Computed values

Task: estimate the HSE12s result for monoclinic CdMnMg2S2Te2 (Cm) (remark: doubtful: it includes the strain energy of another functional's geometry).
Answer: E_mix (ref. MgCdSTe and MgMnSTe, both Pmc21) -1.006 meV atom⁻¹